DFT results

Y₂ZrIr₄Ga₃ (space group P-4m2, tetragonal); r2SCAN; interband part of Im ε(ω) at a photon energy of 0.5 eV: 59; interband part of Im ε(ω) at a photon energy of 0.75 eV: 33; interband part of Im ε(ω) at a photon energy of 1 eV: 26; interband part of Im ε(ω) at a photon energy of 1.25 eV: 23; interband part of Im ε(ω) at a photon energy of 1.5 eV: 24; interband part of Im ε(ω) at a photon energy of 2 eV: 16
SrY2TiN4 (space group Cmcm); r2SCAN; ⟨q_Bader⟩(Sr): 1.50 e; ⟨q_Bader⟩(Y): 1.99 e; ⟨q_Bader⟩(Ti): 1.88 e; ⟨q_Bader⟩(N): -1.84 e
AgIn₃ (space group R-3m, rhombohedral); r2SCAN; intensity reflection coefficient at 450 nm: 85 %; intensity reflection coefficient at 550 nm: 84 %; intensity reflection coefficient at 633 nm: 82 %; intensity reflection coefficient at 650 nm: 81 %
Li₂TlBi₃S₆ (space group C2/m, monoclinic); r2SCAN; E_form: -0.70 eV per atom